Formula & Space group & Functional & Remark & Result \\
\hline
ilmenite-type ZnSnO3 & - & HSE06 & or more & minimum vertical separation between the two lowest conduction bands near the CBM (HSE06) 3 eV \\
GaGeO3 & P-31m, No. 162 & HSE06 & or more & minimum vertical separation between the two lowest conduction bands near the CBM (HSE06) 3 eV \\
Ba2Sn3O8 & C2/m & HSE06 & or more & minimum vertical separation between the two lowest conduction bands near the CBM (HSE06) 3 eV \\
InOF & Pmn2_1, No. 31 & HSE06 & or more & minimum vertical separation between the two lowest conduction bands near the CBM (HSE06) 3 eV; smallest HSE06 direct gap between the first and second conduction bands near the band edge (up to 5 eV) 5.00 eV \\
ordered In1.75Ga0.25O3 & C2/c, No. 15 & HSE06 & or more & minimum vertical separation between the two lowest conduction bands near the CBM (HSE06) 3 eV \\
rutile SnO2 & - & HSE06 & or more & minimum vertical separation between the two lowest conduction bands near the CBM (HSE06) 3 eV; smallest HSE06 direct gap between the first and second conduction bands near the band edge (up to 5 eV) 5.00 eV \\
ordered Ba0.5Sr0.5O & R-3m, No. 166 & HSE06 & or more & minimum vertical separation between the two lowest conduction bands near the CBM (HSE06) 3 eV \\